Relaxed structures from a DFT study of an O vacancy near the interface of amorphous HfO2 on amorphous SiO2 (model 2)

They can include metastable forms and reference structures, such as a clean host or a free molecule. Learned potentials proposed many of the starting structures, and made any amorphous part.

A reaction's end (H2Hf40O149Si35), relaxed in r2SCAN:
226
Lattice="11 0 0 0 11 0 0 0 24.807" pbc="T T T"
O 3.122 1.665 0.006
Hf 7.723 1.759 0.324
O 4.965 9.366 0.419
O 2.435 9.884 0.447
O 7.255 8.029 0.471
Hf 1.405 0.717 0.665
O 0.733 7.681 0.703
O 8.723 3.33 1.033
Hf 6.639 4.51 1.071
O 5.321 6.16 1.128
Hf 8.617 9.261 1.302
O 4.54 3.835 1.419
Hf 10.537 4.195 1.464
Hf 4.519 1.855 1.62
O 0.291 2.201 1.622
Hf 3.364 5.539 1.613
O 8.235 0.218 1.726
Hf 5.407 8.023 1.82
O 3.378 7.743 1.948
O 6.523 2.268 2.004
O 1.557 4.481 2.137
Hf 1.556 8.689 2.158
O 0.658 10.646 2.227
O 9.893 8.511 2.515
O 2.748 1.242 2.582
O 7.386 5.266 2.66
O 6.837 9.208 2.827
O 5.111 0.296 2.882
O 10.246 5.47 2.987
Hf 7.064 0.353 3.363
Hf 0.673 1.377 3.524
O 1.158 7.225 3.566
O 3.266 5.641 3.656
O 5.418 7.188 3.899
Hf 1.265 5.147 4.009
Hf 10.121 7.286 4.035
O 2.299 9.62 4.153
Hf 3.621 0.176 4.299
O 0.022 3.185 4.357
Hf 7.187 5.508 4.553
O 7.552 1.764 4.694
O 10.206 0.745 4.759
O 8.249 7.279 4.815
O 7.902 10.124 4.904
O 1.986 1.302 5.038
O 5.508 4.409 5.002
Hf 6.474 8.585 4.996
O 4.465 1.877 5.064
O 4.996 9.99 5.227
O 10.737 8.867 5.263
O 8.124 4.055 5.412
Hf 4.255 5.993 5.406
O 10.986 5.956 5.487
Hf 9.453 2.573 5.65
O 2.43 4.517 5.639
Hf 6.184 2.659 5.963
Hf 1.674 8.953 5.962
O 6.261 6.649 6.128
Hf 9.486 10.345 6.121
Hf 2.91 2.713 6.215
O 3.071 7.486 6.195
O 2.846 10.401 6.847
O 6.055 0.896 7.049
O 6.364 8.909 7.023
O 8.931 1.064 7.091
O 10.04 3.772 7.208
O 4.534 3.119 7.269
Hf 0.097 5.535 7.387
O 8.942 8.918 7.53
O 0.347 10.104 7.457
Hf 4.896 10.234 7.515
O 4.397 5.674 7.632
Hf 7.492 7.336 7.738
O 1.016 7.515 7.727
O 1.839 2.149 7.773
O 7.159 3.245 7.757
O 9.405 6.434 8.029
O 1.869 5.004 8.239
Hf 3.002 6.848 8.332
Hf 1.747 0.174 8.65
Hf 7.311 1.225 8.726
Hf 10.516 8.559 8.738
Hf 5.353 4.121 8.815
O 7.02 5.52 8.79
O 3.966 8.626 8.766
Hf 8.739 4.269 8.919
O 3.641 0.522 9.1
O 6.116 10.553 9.102
Hf 1.521 3.388 9.48
O 10.738 4.583 9.474
O 7.172 8.048 9.505
O 8.865 2.402 9.645
O 5.893 2.333 9.727
O 0.594 1.518 9.797
O 3.508 3.386 10.034
O 1.694 9.527 9.997
O 10.246 9.987 10.175
O 8.058 0.129 10.387
O 2.935 6.75 10.385
O 10.756 7.391 10.4
O 5.177 5.314 10.469
Hf 9.874 0.957 10.834
O 8.666 5.36 10.762
Hf 3.512 8.713 10.825
Hf 6.581 9.59 10.797
Hf 4.418 1.368 10.854
Hf 6.833 6.45 10.918
O 1.51 4.489 11.241
O 4.64 10.335 11.229
O 5.337 7.949 11.251
Hf 10.646 5.405 11.375
Hf 3.481 5.015 11.613
Hf 0.264 8.95 11.717
O 7.924 8.066 11.81
O 10.047 3.376 11.94
O 2.779 1.47 12.029
O 5.979 1.274 12.148
O 0.358 0.323 12.227
O 2.156 9.029 12.615
O 8.686 1.346 12.693
O 4.768 3.907 12.738
O 0.352 6.965 12.739
O 6.518 5.886 12.797
O 7.267 10.148 12.884
O 7.501 3.535 12.983
O 9.831 9.311 13.048
Si 7.151 0.783 13.059
Si 1.643 0.947 13.062
Si 8.98 2.958 13.062
Si 8.31 8.853 13.147
O 2.815 6.025 13.239
Si 6.169 4.43 13.36
O 0.522 4.794 13.795
Si 1.345 6.226 13.835
O 1.162 2.179 14.039
Si 2.239 9.881 14.071
O 9.7 3.081 14.508
O 7.91 8.148 14.517
O 6.942 1.132 14.608
Si 0.295 3.409 14.625
O 3.672 9.41 14.668
O 6.147 4.381 14.98
O 1.082 9.413 15.152
O 1.305 6.871 15.33
H 9.868 10.937 15.504
O 8.339 5.805 15.674
Si 8.473 7.426 15.846
O 5.95 9.993 15.792
Si 6.13 0.581 15.878
H 9.478 0.282 16.035
O 4.639 1.224 16.017
O 9.991 7.902 16.024
Si 4.575 9.155 15.975
O 0.683 3.796 16.137
Si 0.584 8.144 16.062
Si 7.14 4.809 16.17
O 5.028 7.626 16.197
O 7.733 3.508 16.919
O 2.672 2.501 17.106
O 7.525 7.837 17.102
O 6.969 0.998 17.191
O 6.245 5.573 17.276
O 3.769 9.61 17.295
Si 4.125 1.911 17.408
Si 6.059 7.157 17.369
Si 1.354 3.324 17.514
O 0.919 8.345 17.642
Si 6.878 2.49 17.831
O 5.304 2.931 17.857
O 0.211 2.492 18.328
O 1.854 4.51 18.515
O 3.979 0.848 18.617
Si 3.587 10.297 18.746
O 5.459 7.503 18.8
Si 0.82 9.108 19.087
O 2.064 10.119 19.193
O 10.528 10.077 19.248
O 7.483 2.395 19.297
O 9.633 4.273 19.576
Si 10.614 2.975 19.761
O 4.516 9.655 19.889
Si 2.045 4.408 20.134
Si 5.174 8.225 20.2
O 8.144 10.912 20.155
Si 8.156 1.494 20.441
O 0.819 8.104 20.363
O 9.028 8.448 20.441
O 9.747 1.849 20.505
O 3.511 3.865 20.541
O 7.845 6.172 20.474
Si 9.451 9.99 20.454
O 0.898 3.378 20.673
Si 9.07 5.16 20.814
O 1.843 5.832 20.817
O 6.535 8.47 21.006
O 4.251 7.277 21.117
Si 7.889 7.633 21.199
O 10.282 6.085 21.285
Si 0.699 6.829 21.357
O 5.956 4.124 21.619
O 7.346 1.888 21.777
Si 4.377 3.949 21.903
O 10.019 10.341 21.924
O 8.556 4.192 22.01
Si 7.194 3.398 22.37
O 4.221 2.473 22.617
O 3.929 5.276 22.743
Si 4.298 6.881 22.692
O 8.217 7.527 22.788
O 0.904 7.122 22.926
O 3.886 10.74 23.196
O 5.778 6.999 23.297
O 3.463 8.077 23.446
Si 9.975 10.804 23.469
Si 4.24 1.253 23.663
O 0.398 0.467 23.85
O 8.833 0.907 23.784
O 6.878 3.243 23.953
Si 7.236 7.018 23.973
Si 3.688 9.47 24.261
Si 0.954 6.495 24.436
O 9.632 9.587 24.492
O 7.641 5.609 24.57
O 5.53 1.192 24.683
O 10.867 5.3 24.703
O 2.409 5.859 24.751

A reaction's end (H2Hf40O149Si35), relaxed in r2SCAN:
226
Lattice="11 0 0 0 11 0 0 0 24.807" pbc="T T T"
O 3.115 1.671 0.002
Hf 7.708 1.775 0.304
O 4.963 9.387 0.44
O 2.426 9.892 0.445
O 7.243 8.022 0.5
Hf 1.4 0.73 0.675
O 0.738 7.677 0.683
O 8.705 3.335 1.041
Hf 6.63 4.498 1.107
O 5.315 6.16 1.15
Hf 8.604 9.281 1.288
O 4.521 3.839 1.436
Hf 10.521 4.204 1.47
Hf 4.506 1.86 1.618
O 0.277 2.212 1.627
Hf 3.356 5.545 1.629
O 8.217 0.234 1.715
Hf 5.396 8.03 1.833
O 3.365 7.752 1.948
O 6.509 2.292 1.992
O 1.54 4.493 2.147
Hf 1.541 8.696 2.146
O 0.641 10.654 2.226
O 9.882 8.528 2.496
O 2.733 1.246 2.579
O 7.365 5.266 2.689
O 6.822 9.228 2.834
O 5.103 0.323 2.898
O 10.225 5.493 2.983
Hf 7.057 0.375 3.361
Hf 0.646 1.388 3.527
O 1.135 7.244 3.56
O 3.243 5.663 3.669
O 5.396 7.211 3.906
Hf 1.24 5.169 4.011
Hf 10.099 7.312 4.028
O 2.278 9.639 4.153
Hf 3.598 0.198 4.305
O 10.994 3.201 4.352
Hf 7.169 5.531 4.577
O 7.528 1.794 4.69
O 10.183 0.761 4.769
O 8.23 7.305 4.822
O 7.884 10.151 4.908
O 1.961 1.326 5.036
O 5.484 4.438 5.009
Hf 6.456 8.611 4.995
O 4.436 1.907 5.06
O 4.969 10.003 5.233
O 10.715 8.894 5.261
O 8.106 4.079 5.434
Hf 4.229 6.02 5.416
O 10.957 5.985 5.481
O 2.396 4.545 5.648
Hf 9.434 2.594 5.657
Hf 6.155 2.687 5.96
Hf 1.649 8.984 5.964
O 6.231 6.677 6.137
Hf 9.462 10.361 6.131
Hf 2.884 2.74 6.213
O 3.033 7.506 6.202
O 2.823 10.439 6.835
O 6.019 0.925 7.038
O 6.363 8.942 7.018
O 8.895 1.081 7.092
O 10.045 3.778 7.213
O 4.503 3.146 7.271
Hf 0.064 5.564 7.378
O 0.332 10.152 7.46
Hf 4.873 10.256 7.503
O 4.362 5.699 7.641
O 8.95 8.922 7.55
Hf 7.47 7.358 7.74
O 0.974 7.546 7.745
O 1.823 2.182 7.779
O 7.114 3.282 7.756
O 9.333 6.387 7.999
O 1.833 5.036 8.24
Hf 2.96 6.867 8.338
Hf 1.72 0.232 8.643
Hf 7.271 1.259 8.71
O 3.933 8.651 8.748
Hf 5.316 4.147 8.821
O 6.966 5.55 8.801
Hf 10.516 8.635 8.787
Hf 8.701 4.333 8.908
O 3.623 0.53 9.087
O 6.107 10.564 9.079
Hf 1.466 3.436 9.488
O 10.696 4.643 9.49
O 7.166 8.063 9.509
O 8.817 2.45 9.61
O 5.85 2.352 9.725
O 0.548 1.573 9.782
O 1.661 9.572 10.015
O 3.458 3.413 10.054
O 10.216 10.063 10.194
O 8.008 0.18 10.388
O 2.918 6.777 10.395
O 10.711 7.466 10.432
O 5.151 5.309 10.502
Hf 9.798 1.05 10.817
Hf 4.393 1.374 10.844
O 8.632 5.405 10.763
Hf 3.507 8.749 10.797
Hf 6.583 9.602 10.777
Hf 6.798 6.469 10.934
O 5.317 7.971 11.24
O 4.654 10.354 11.204
O 1.446 4.527 11.251
Hf 10.604 5.492 11.389
Hf 3.443 5.015 11.626
O 7.919 8.072 11.816
Hf 0.278 9.084 11.765
O 9.933 3.397 11.92
O 2.731 1.457 11.973
O 0.27 0.433 12.188
O 5.916 1.313 12.181
O 2.246 9.146 12.634
O 8.605 1.379 12.701
O 0.41 7.154 12.718
O 4.716 3.992 12.835
O 6.502 5.939 12.818
O 7.226 10.141 12.859
Si 1.483 1.212 12.96
Si 7.09 0.774 13.062
Si 8.89 2.989 13.068
O 7.41 3.564 13.087
O 9.794 9.381 13.058
Si 8.29 8.861 13.156
O 2.723 5.961 13.255
Si 6.116 4.522 13.449
O 1.114 2.609 13.698
O 0.21 5.032 13.715
Si 1.279 6.305 13.82
H 1.707 0.377 14.122
Si 2.645 9.475 14.213
H 3.464 10.671 14.297
O 9.638 3.114 14.508
Si 0.183 3.608 14.526
O 7.919 8.12 14.529
O 6.894 1.012 14.628
O 3.701 8.369 14.776
O 6.125 4.573 15.076
O 1.307 9.359 15.184
O 1.302 6.813 15.358
O 5.811 9.81 15.634
O 8.451 5.761 15.678
Si 6.006 0.393 15.814
Si 8.573 7.397 15.826
O 4.543 1.103 15.891
O 10.065 7.97 15.894
O 0.73 3.925 16.003
Si 4.662 8.723 16.021
Si 0.657 8.133 16.062
Si 7.259 4.748 16.209
O 5.328 7.334 16.427
O 7.71 3.281 16.733
O 2.601 2.449 16.998
O 6.808 0.8 17.162
O 7.77 7.785 17.189
Si 4.05 1.823 17.267
O 3.823 9.344 17.267
Si 1.348 3.379 17.387
O 6.647 5.433 17.548
Si 6.388 7.014 17.6
Si 6.804 2.342 17.697
O 5.243 2.84 17.697
O 0.896 8.278 17.66
O 0.129 2.619 18.159
O 3.927 0.727 18.445
O 1.916 4.507 18.421
Si 3.634 10.164 18.655
O 5.76 7.443 18.985
Si 0.838 9.058 19.095
O 7.397 2.317 19.175
O 2.132 9.998 19.167
O 10.572 10.063 19.253
O 9.558 4.332 19.514
Si 10.555 3.037 19.622
O 4.622 9.635 19.81
Si 2.05 4.392 20.048
O 8.162 10.895 20.102
Si 8.128 1.486 20.335
O 9.71 1.879 20.34
Si 5.283 8.254 20.279
O 0.814 8.081 20.383
Si 9.48 10.009 20.449
O 0.858 3.388 20.529
O 3.491 3.83 20.513
O 7.839 6.231 20.541
O 9.062 8.466 20.51
O 1.853 5.811 20.746
Si 9.048 5.18 20.805
O 4.291 7.326 21.143
O 6.577 8.555 21.18
O 10.299 6.045 21.286
Si 0.717 6.786 21.345
Si 7.923 7.676 21.294
O 5.94 4.106 21.582
O 7.352 1.888 21.691
Si 4.361 3.941 21.873
O 10.038 10.416 21.908
O 8.545 4.183 21.977
Si 7.185 3.38 22.324
O 4.207 2.471 22.606
O 3.917 5.277 22.703
Si 4.317 6.876 22.705
O 0.945 7.072 22.909
O 8.265 7.51 22.87
O 3.885 10.738 23.199
O 5.8 6.944 23.317
O 3.49 8.066 23.476
Si 9.971 10.846 23.46
Si 4.23 1.256 23.659
O 8.826 0.947 23.761
O 0.392 0.498 23.859
O 6.879 3.234 23.909
Si 7.248 6.991 24.018
Si 3.691 9.474 24.273
Si 0.966 6.476 24.432
O 9.61 9.624 24.474
O 7.659 5.59 24.625
O 5.521 1.202 24.68
O 10.871 5.291 24.701
O 2.419 5.841 24.755

A reaction's end (H2Hf40O149Si35), relaxed in r2SCAN:
226
Lattice="11 0 0 0 11 0 0 0 24.807" pbc="T T T"
O 3.123 1.663 0.007
Hf 7.722 1.76 0.324
O 4.965 9.366 0.419
O 2.434 9.883 0.445
O 7.254 8.031 0.471
Hf 1.406 0.716 0.665
O 0.733 7.682 0.699
O 8.723 3.33 1.034
Hf 6.64 4.511 1.072
O 5.322 6.16 1.129
Hf 8.616 9.261 1.302
O 4.541 3.835 1.42
Hf 10.538 4.195 1.464
Hf 4.519 1.855 1.62
O 0.291 2.201 1.621
Hf 3.364 5.539 1.615
O 8.235 0.218 1.726
Hf 5.406 8.024 1.82
O 3.377 7.743 1.948
O 6.523 2.267 2.006
O 1.558 4.48 2.137
Hf 1.554 8.688 2.156
O 0.658 10.646 2.226
O 9.893 8.511 2.514
O 2.748 1.242 2.582
O 7.387 5.267 2.661
O 6.836 9.208 2.827
O 5.109 0.295 2.882
O 10.246 5.47 2.986
Hf 7.062 0.354 3.363
Hf 0.673 1.378 3.523
O 1.157 7.224 3.565
O 3.265 5.641 3.657
O 5.417 7.189 3.899
Hf 1.264 5.147 4.009
Hf 10.12 7.286 4.035
O 2.298 9.621 4.152
Hf 3.62 0.177 4.3
O 0.021 3.185 4.356
Hf 7.186 5.509 4.554
O 7.552 1.765 4.694
O 10.205 0.746 4.758
O 8.249 7.28 4.816
O 7.902 10.125 4.904
O 1.985 1.304 5.038
O 5.507 4.409 5.001
Hf 6.474 8.586 4.995
O 4.465 1.877 5.064
O 4.995 9.991 5.227
O 10.737 8.867 5.262
O 8.122 4.055 5.412
Hf 4.255 5.993 5.406
O 10.986 5.956 5.486
Hf 9.452 2.574 5.648
O 2.429 4.519 5.64
Hf 6.184 2.66 5.963
Hf 1.673 8.954 5.961
O 6.26 6.65 6.128
Hf 9.486 10.346 6.119
Hf 2.91 2.714 6.215
O 3.072 7.487 6.195
O 2.845 10.402 6.846
O 6.055 0.896 7.048
O 6.363 8.91 7.022
O 8.931 1.065 7.09
O 10.039 3.773 7.206
O 4.535 3.121 7.269
Hf 0.099 5.535 7.387
O 8.94 8.919 7.528
O 0.347 10.103 7.457
Hf 4.895 10.235 7.514
O 4.398 5.675 7.633
Hf 7.492 7.336 7.736
O 1.016 7.515 7.725
O 1.841 2.15 7.774
O 7.159 3.245 7.758
O 9.407 6.436 8.028
O 1.871 5.006 8.24
Hf 3.003 6.85 8.331
Hf 1.747 0.174 8.65
Hf 7.311 1.226 8.725
Hf 10.515 8.557 8.735
Hf 5.352 4.122 8.816
O 7.02 5.52 8.788
O 3.966 8.629 8.767
Hf 8.739 4.269 8.917
O 3.642 0.523 9.097
O 6.114 10.554 9.102
Hf 1.524 3.389 9.482
O 10.739 4.582 9.47
O 7.172 8.048 9.503
O 8.866 2.403 9.645
O 5.894 2.333 9.728
O 0.594 1.519 9.794
O 3.511 3.389 10.035
O 1.697 9.53 10
O 10.247 9.987 10.171
O 8.057 0.128 10.385
O 2.937 6.75 10.383
O 10.76 7.393 10.397
O 5.18 5.312 10.474
Hf 9.875 0.955 10.831
O 8.668 5.362 10.757
Hf 3.511 8.713 10.828
Hf 6.581 9.589 10.795
Hf 4.419 1.366 10.85
Hf 6.835 6.452 10.916
O 1.511 4.491 11.242
O 4.64 10.335 11.23
O 5.338 7.949 11.251
Hf 10.646 5.409 11.37
Hf 3.481 5.021 11.616
Hf 0.263 8.951 11.717
O 7.927 8.07 11.806
O 10.051 3.384 11.94
O 2.779 1.475 12.022
O 0.36 0.325 12.222
O 5.975 1.28 12.154
O 2.152 9.029 12.619
O 8.687 1.349 12.687
O 0.341 6.963 12.739
O 4.769 3.926 12.755
O 6.533 5.893 12.799
O 7.267 10.15 12.88
O 7.504 3.536 12.973
O 9.831 9.316 13.046
Si 7.152 0.785 13.057
Si 1.645 0.95 13.056
Si 8.984 2.961 13.057
Si 8.311 8.855 13.144
O 2.809 6.046 13.228
Si 6.18 4.438 13.361
O 0.534 4.796 13.811
Si 1.341 6.235 13.836
O 1.164 2.179 14.035
Si 2.238 9.89 14.071
O 9.703 3.078 14.504
O 7.909 8.15 14.514
O 6.955 1.128 14.609
Si 0.298 3.407 14.629
O 3.67 9.416 14.671
O 6.175 4.385 14.982
O 1.079 9.439 15.158
O 1.294 6.893 15.325
H 3.706 4.825 15.723
O 8.357 5.816 15.685
Si 8.475 7.439 15.849
O 5.949 9.999 15.793
Si 6.135 0.586 15.878
O 4.642 1.23 16.015
O 9.985 7.936 16.03
Si 4.574 9.161 15.976
O 0.676 3.77 16.147
Si 0.58 8.167 16.061
Si 7.158 4.817 16.177
H 3.306 5.226 16.202
O 5.03 7.632 16.196
O 7.741 3.515 16.933
O 2.654 2.45 17.131
O 7.523 7.85 17.102
O 6.97 1.006 17.191
O 6.255 5.581 17.275
O 3.768 9.61 17.299
Si 4.128 1.904 17.413
Si 6.06 7.163 17.368
Si 1.348 3.297 17.523
O 0.92 8.356 17.643
Si 6.876 2.495 17.835
O 5.301 2.937 17.853
O 0.199 2.479 18.342
O 1.853 4.488 18.515
O 4.015 0.839 18.625
O 5.457 7.503 18.799
Si 3.59 10.296 18.751
Si 0.821 9.118 19.089
O 2.061 10.136 19.19
O 7.471 2.396 19.305
O 10.525 10.082 19.251
O 9.629 4.271 19.582
Si 10.606 2.972 19.772
O 4.502 9.642 19.899
Si 2.041 4.401 20.136
Si 5.17 8.217 20.203
O 8.138 10.913 20.16
Si 8.147 1.495 20.448
O 0.823 8.111 20.363
O 9.024 8.45 20.44
O 9.737 1.85 20.519
O 3.506 3.862 20.545
O 7.843 6.173 20.476
Si 9.447 9.992 20.456
O 0.892 3.377 20.681
Si 9.068 5.162 20.818
O 1.839 5.832 20.804
O 6.531 8.467 21.007
O 4.253 7.262 21.119
Si 7.887 7.634 21.2
O 10.28 6.091 21.283
Si 0.7 6.831 21.352
O 5.953 4.127 21.622
O 7.338 1.89 21.785
Si 4.374 3.947 21.906
O 10.017 10.34 21.926
O 8.553 4.195 22.014
Si 7.19 3.402 22.374
O 4.222 2.47 22.618
O 3.924 5.271 22.749
Si 4.297 6.875 22.695
O 8.215 7.528 22.788
O 0.909 7.118 22.922
O 3.887 10.738 23.196
O 5.778 6.992 23.299
O 3.465 8.076 23.445
Si 9.975 10.805 23.47
Si 4.241 1.25 23.664
O 0.398 0.467 23.849
O 8.834 0.909 23.785
O 6.875 3.248 23.957
Si 7.236 7.018 23.974
Si 3.688 9.469 24.26
Si 0.955 6.495 24.434
O 9.632 9.589 24.493
O 7.645 5.612 24.574
O 5.532 1.191 24.684
O 10.868 5.299 24.701
O 2.409 5.86 24.753

A reaction's end (H2Hf40O149Si35), relaxed in r2SCAN:
226
Lattice="11 0 0 0 11 0 0 0 24.807" pbc="T T T"
O 3.115 1.667 0.007
Hf 7.723 1.771 0.313
O 4.964 9.373 0.436
O 7.249 8.013 0.502
O 2.43 9.893 0.459
Hf 1.396 0.729 0.675
O 0.746 7.681 0.696
O 8.715 3.336 1.05
Hf 6.633 4.499 1.105
O 5.316 6.16 1.165
Hf 8.607 9.27 1.307
O 4.527 3.839 1.45
Hf 10.525 4.206 1.51
Hf 4.51 1.859 1.621
O 0.287 2.219 1.634
O 8.23 0.232 1.72
Hf 3.362 5.544 1.658
Hf 5.402 8.032 1.84
O 6.517 2.29 1.995
O 3.371 7.754 1.966
O 1.545 4.5 2.181
Hf 1.546 8.704 2.161
O 0.646 10.665 2.234
O 9.9 8.529 2.512
O 2.739 1.252 2.586
O 7.389 5.3 2.662
O 6.836 9.234 2.834
O 5.109 0.324 2.898
O 10.234 5.502 3.023
Hf 7.066 0.385 3.361
Hf 0.669 1.402 3.534
O 1.155 7.256 3.583
O 3.253 5.664 3.698
O 5.41 7.228 3.918
Hf 1.251 5.179 4.05
Hf 10.121 7.321 4.054
O 2.283 9.66 4.157
Hf 3.609 0.214 4.312
O 0.006 3.218 4.359
Hf 7.19 5.56 4.552
O 7.565 1.805 4.68
O 10.205 0.783 4.775
O 8.248 7.333 4.823
O 7.895 10.167 4.914
O 1.979 1.359 5.05
O 5.511 4.466 4.984
Hf 6.468 8.63 5.011
O 4.458 1.924 5.053
O 4.981 10.023 5.236
O 10.726 8.911 5.275
O 8.127 4.1 5.388
Hf 4.26 6.045 5.428
O 10.989 6.012 5.526
Hf 9.446 2.622 5.654
O 2.397 4.562 5.694
Hf 6.186 2.714 5.941
Hf 1.664 8.988 5.969
O 6.276 6.691 6.138
Hf 9.482 10.385 6.127
Hf 2.919 2.76 6.233
O 3.071 7.536 6.211
O 2.822 10.453 6.829
O 6.046 0.943 7.015
O 6.346 8.947 7.035
O 8.923 1.105 7.099
O 4.565 3.209 7.229
O 10.018 3.837 7.214
Hf 0.124 5.569 7.435
O 8.919 8.985 7.544
O 0.342 10.13 7.484
Hf 4.872 10.29 7.507
O 4.407 5.758 7.628
O 7.176 3.29 7.724
Hf 7.502 7.392 7.744
O 1.895 2.225 7.826
O 1.031 7.579 7.756
O 9.46 6.546 8.079
O 1.871 5.088 8.321
Hf 2.992 6.906 8.361
Hf 1.727 0.226 8.639
Hf 7.314 1.26 8.668
Hf 5.357 4.239 8.776
O 7.074 5.579 8.776
Hf 10.486 8.57 8.755
O 3.946 8.709 8.793
Hf 8.75 4.297 8.931
O 3.674 0.6 9.006
O 6.106 10.611 9.081
O 10.739 4.582 9.502
O 7.166 8.102 9.515
O 0.4 1.526 9.61
Hf 1.547 3.377 9.58
O 5.882 2.388 9.667
O 8.781 2.455 9.663
O 3.612 3.643 9.886
O 1.731 9.681 10.085
O 10.233 9.992 10.199
O 8.049 0.157 10.342
O 5.223 5.463 10.438
O 2.945 6.863 10.419
O 10.805 7.435 10.441
Hf 4.429 1.498 10.712
Hf 9.831 1.006 10.795
O 8.684 5.411 10.794
Hf 6.573 9.654 10.775
Hf 6.88 6.516 10.947
Hf 3.521 8.816 10.853
O 2.391 2.027 11.2
O 1.538 4.635 11.229
O 4.608 10.469 11.179
O 5.349 8.058 11.303
Hf 10.668 5.489 11.39
Hf 3.521 5.125 11.562
O 7.968 8.107 11.824
Hf 0.282 9.052 11.757
O 10.038 3.336 11.898
O 5.938 1.345 12.116
O 0.413 0.452 12.159
Si 1.707 1.367 12.539
O 4.782 3.915 12.642
O 8.624 1.357 12.685
O 2.144 9.211 12.726
O 6.495 5.912 12.805
O 0.41 7.102 12.78
O 7.226 10.169 12.861
H 2.901 0.654 12.979
Si 7.086 0.807 13.036
Si 8.984 2.949 13.05
O 9.82 9.451 13.048
O 7.522 3.582 13.087
Si 8.322 8.913 13.158
O 2.817 6.01 13.255
Si 6.139 4.451 13.356
O 1.318 2.429 13.715
O 0.381 4.902 13.676
Si 1.35 6.249 13.832
Si 2.29 9.573 14.341
O 9.787 3.001 14.462
Si 0.342 3.47 14.473
O 7.98 8.169 14.534
O 6.847 1.057 14.598
H 2.447 10.974 14.683
O 3.614 8.752 14.761
O 5.991 4.411 14.977
O 0.982 9.181 15.231
O 1.336 6.69 15.401
O 8.236 5.703 15.574
O 5.861 9.816 15.661
Si 6.032 0.404 15.819
Si 8.451 7.304 15.821
O 4.541 1.045 15.953
O 0.822 3.81 15.968
Si 4.606 8.847 16.016
Si 7.081 4.686 16.133
O 9.988 7.629 16.071
Si 0.557 7.913 16.153
O 5.138 7.373 16.331
O 7.659 3.293 16.718
O 2.607 2.359 17.072
O 7.588 7.704 17.14
O 6.857 0.801 17.152
Si 4.064 1.77 17.334
O 3.813 9.414 17.302
Si 1.362 3.318 17.4
O 6.385 5.388 17.418
Si 6.176 6.972 17.508
Si 6.817 2.331 17.712
O 5.25 2.801 17.736
O 0.878 8.15 17.727
O 0.116 2.594 18.162
O 1.92 4.469 18.415
O 3.961 0.719 18.555
Si 3.597 10.167 18.715
O 5.577 7.377 18.918
Si 0.808 9.017 19.114
O 2.069 10.005 19.143
O 7.437 2.316 19.175
O 10.534 10.017 19.243
O 9.576 4.309 19.526
Si 10.563 3.008 19.634
O 4.529 9.57 19.875
Si 2.05 4.374 20.045
O 8.149 10.883 20.117
Si 5.203 8.17 20.259
Si 8.135 1.474 20.35
O 9.72 1.855 20.365
O 0.809 8.09 20.44
O 0.873 3.354 20.531
O 3.495 3.835 20.523
O 7.831 6.186 20.513
O 9.031 8.439 20.497
Si 9.458 9.979 20.454
O 1.823 5.796 20.727
Si 9.05 5.156 20.808
O 6.533 8.475 21.098
O 4.247 7.246 21.162
O 10.28 6.042 21.302
Si 7.891 7.634 21.26
Si 0.706 6.768 21.364
O 5.935 4.107 21.603
O 7.34 1.881 21.692
Si 4.356 3.928 21.89
O 10.025 10.381 21.911
O 8.546 4.165 21.984
Si 7.181 3.372 22.334
O 4.208 2.45 22.604
O 3.901 5.244 22.747
Si 4.286 6.848 22.735
O 8.223 7.504 22.842
O 0.95 7.032 22.928
O 3.879 10.727 23.206
O 5.77 6.951 23.334
O 3.465 8.059 23.483
Si 9.963 10.824 23.462
Si 4.231 1.243 23.666
O 8.825 0.935 23.759
O 0.386 0.474 23.863
O 6.882 3.221 23.919
Si 7.229 6.991 24.012
Si 3.685 9.465 24.28
Si 0.969 6.468 24.46
O 9.599 9.608 24.482
O 7.639 5.582 24.6
O 5.522 1.192 24.687
O 10.87 5.289 24.74
O 2.422 5.837 24.786
